Compound, Symmetry, Case, Functional, Remark, Result, expt.
TaTiFe, No. 74, -, DFT (PBEsol), -, V/N 14.4 Å³/atom, -
Sc₅Ga₂Sn, No. 69, "Zn replacing Sn, on 1 of 4 sublattice sites", DFT (r2SCAN), -, a 10.27 Å; lattice parameter b 10.27 Å; c 13.02 Å; average nearest-neighbor distance at the 10-coordinate dopant site 3.019 Å; volumetric strain based on volume per atom -0.818 %, -
hexagonal C40 TiSi₂, -, "(0001) surface plane, thickness t = 10.9 Å", DFT (r2SCAN), -, work function φ 3.72 eV, TiSi2 (Fddd): work function = 4 eV (approximate mid-value of reported values)
CaCO₃, No. 2, -, mBEEF, -, computed band gap E_g 5.67 eV, -
BaTi₂Nb₂O₆, No. 123, "neutral O self-interstitial, relative to the pure elements, supercell of 33 atoms", hybrid DFT (HSE06), doubtful: it includes the strain energy of another functional's geometry, energy of formation -3.56 eV, -
LiLa₂FeO₆, No. 148, "Pd replacing Li, on 1 of 4 sublattice sites", hybrid DFT (HSE06), not the ground state, computed largest eigenvalue gap in the neighborhood of the Fermi level 2.367 eV; computed occupied-unoccupied gap 2.367 eV; cell spin magnetic moment 15 μB; maximum site-projected spin moment 3.352 μB, -
CaGa₂Al₂, No. 129, -, WC, -, "near-Fermi-level density of states (DOS, window half-width ≈ 0.2 eV) 0.217 states/eV per atom", -
MoGaO₃, No. 15, -, hybrid DFT (HSE06), not the ground state, net spin moment 0.60 μB/atom, -
RbNaCuP, No. 11, "neutral missing P atom, 32-atom host supercell", DFT (r2SCAN), -, cell spin magnetic moment 0.989 μB, -
Ni₂Sn₃, -, "(0001)-oriented film, slab thickness of about 11 Å", hybrid DFT (HSE06), -, "near-Fermi-level density of states (DOS, window half-width ≈ 0.2 eV) 0.457 states/eV per atom", -
IrRh₂Pt, No. 123, "Mn replacing Rh, on 1 of 16 sublattice sites", HISS, -, "near-Fermi-level density of states (DOS, window half-width ≈ 0.4 eV) 0.634 states/eV per atom; DOS spin polarization near E_F -2.58 %; maximum site-projected spin moment 4.343 μB", -
HfAuAl, No. 194, "(112̄0) surface plane, thickness t = 8.9 Å", DFT (PBEsol), -, work function φ 4.59 eV, -
Ca₅Bi₃, No. 193, "neutral Ca-on-Bi antisite defect, supercell size: 32 atoms, chemical potential limit: Ca-rich", SevenNet-l3i5 (machine-learned potential), -, energy of formation 0.60 eV, -
FePd₃Cu, No. 63, "(0 0 1) surface plane, thickness t = 3.9 Å", DFT (PBEsol), -, mean nearest-neighbour (NN) spacing 2.494 Å; film thickness (nucleus to nucleus) 2.097 Å; shortest interatomic distance d_min 2.441 Å, -
TiTa₅C₃, No. 146, "neutral O interstitial defect, 36-atom host supercell", TM, -, "near-Fermi-level density of states (DOS, window half-width ≈ 0.4 eV) 0.388 states/eV per atom", -
AlB2-type GdB₂, -, -, DFT (PBEsol), -, a 3.266 Å; c 3.904 Å; density 8.236 g/cc; mean nearest-neighbour (NN) spacing 2.162 Å; shortest interatomic distance d_min 1.886 Å, "a = 3.31 Å (AlB2 type), density = 7.96 g/cm³ (AlB2 type, calculated from lattice constants)"
Ti₅Ru₃, -, "(110)-oriented film, ~9 Å thick, outermost Ru replaced by Fe", DFT (PBEsol), -, "near-Fermi-level density of states (DOS, window half-width ≈ 0.2 eV) 0.788 states/eV per atom", -
W₂IrRh, No. 139, "(1 0 0) surface plane, thickness t = 9.7 Å", BLYP, -, work function φ 3.94 eV, -
Ca₃Mg₆SbP₂As₃, No. 157, -, GLLB-SC, -, electron effective mass 0.41 m0, -
MgYAl₄, No. 164, "(101̄0) surface plane, thickness t = 14.3 Å", GAM, doubtful: it includes the strain energy of another functional's geometry, surface energy per unit area 1.51 J m⁻², -
ordered In₀.₇₅Ga₀.₂₅P, No. 24, "neutral missing In atom (site 2 of 3), relative to the pure elements, supercell of 32 atoms", PBEsol+D3(BJ), doubtful: it includes the strain energy of another functional's geometry, energy of formation 4.20 eV, -
Sc₃Ag₂Ga₄, No. 12, -, PET-OMAD-S (machine-learned potential), -, formation energy per atom -0.55 eV/atom, -
Pb₆SnS₇, No. 148, -, r2SCAN+SOC, doubtful: it includes the strain energy of another functional's geometry, formation energy per atom -0.54 eV/atom, -
PtCuZn₃Sn₂, No. 194, "Bi replacing Sn, on 1 of 12 sublattice sites", DFT (PBEsol), -, "near-Fermi-level density of states (DOS, window half-width ≈ 0.4 eV) 0.278 states/eV per atom", -